First-principles data

At the GGA-PBEsol level, anti-site disordering in CoAl in #221 (S = 0.91, where S = 1 is full order and S = 0 a random alloy, magnetic moments started ferromagnetic) (remark: from only two cells; a cell was relaxed with other moments than it ended with) shows a shortest Al–Al distance of 2.50 Å, a closest Al···Co contact of 2.30 Å and a shortest Co–Co distance of 2.37 Å.
According to GGA-PBEsol, the amorphous phase of Nb3Al (liquid-quenched) (remark: not fully relaxed; a learned potential made the glass) has a minimum Al–Al interatomic distance of 2.52 Å, a smallest distance between aluminum and niobium atoms of 2.55 Å and a minimum Nb–Nb interatomic distance of 2.44 Å.